First-principles data

Crystal, Space group, Method, Ti 3d partial density of states at the Fermi level per eV per Ti atom, Ag 4d partial density of states at the Fermi level per eV per Ag atom, Zn 3d partial density of states at the Fermi level per eV per Zn atom
Ti5AgZn6, #71, r²SCAN, 0.96, 0.085, 0.014